Calculated properties

| compound | space group | system | theory | specific surface energy [J/m^2] |
|---|---|---|---|---|
| orthorhombic potassium calcium trifluoride (KCaF₃) | Pnma, No. 62 | (010)-oriented surface | r2SCAN | 0.58 |
| Co4ZnAl3 | Im-3m | (211) surface, no spin | r2SCAN | 2.85 |
| hexagonal ZrZn₃ (0001) surface | P6₃/mmc, No. 194 | - | r2SCAN | 1.55 |
| trigonal tantalum heminitride (Ta₂N) | P3̄1m, No. 162 | (101̄1)-oriented surface | r2SCAN | 2.94 |
| triclinic Ca₂Mo₃O₈ (101) surface | P1̄, No. 2 | - | r2SCAN+U+rVV10 | 1.27 |
| Ca2AuAs | P21/m | (11-2) surface | r2SCAN | 0.65 |
| alpha-Fe₆Ga₅ (201) surface | - | - | r2SCAN | 1.66 |
| tetragonal vanadium(IV) sulfide (VS₂) | I4̄m2, No. 119 | (211)-oriented surface | r2SCAN | 0.33 |